DFT results

B6 N1 P5 (Cm, No. 8), point defect S_P (site 3 of 3), 20% S-doped by r²SCAN → a 5.315 Å, b 9.255 Å, cell length c 5.376 Å, mean distance between the dopant and its 4 nearest neighbours 2.017 Å, relative change in mean atomic volume 0.308 %
Se4 Ta1 W1, two-dimensional crystal by GGA-PBE → a 3.407 Å, b 5.901 Å, z_max − z_min of the atomic positions 3.396 Å
δ-TiH2 by GGA-PBEsol → a 4.376 Å [expt.: a = 4.46 Å (face-centered cubic, hydrogen-rich phase, composition presumed TiH2)]
O3 Pb1 Ti1 (Pmm2, No. 25), point defect N_O (site 1 of 3), (100)-oriented, in-plane biaxial strain of +0.75%, 1 of 18 sites doped by GGA-PBEsol → a 3.868 Å, b 3.903 Å, cell length c 4.241 Å, mean distance between the dopant and its 2 nearest neighbours 2.002 Å, relative change in mean atomic volume 0.508 %
Cd1 O2 Zn1 (Cm, No. 8) by GGA-PBE → a 12.67 Å, b 3.449 Å, cell length c 8.279 Å
CdSnSb2 (R3m), In substituting for Sn, 1 in 7 by GGA-PBE → a 4.681 Å, cell length c 22.89 Å, mean distance between the dopant and its 4 nearest neighbours 2.922 Å, relative change in mean atomic volume -0.363 %
Ge1 N8 Si5 (Pm, No. 6) by GGA-PBE → a 7.721 Å, b 2.956 Å, cell length c 7.745 Å
VCo4Ni3Si4 (Pm), Al substituting for Ni (site 2 of 3), 1 in 6 by GGA-PBEsol → a 5.000 Å, b 3.526 Å, cell length c 7.426 Å, mean distance between the dopant and its 13 nearest neighbours 2.590 Å, relative change in mean atomic volume 1.810 %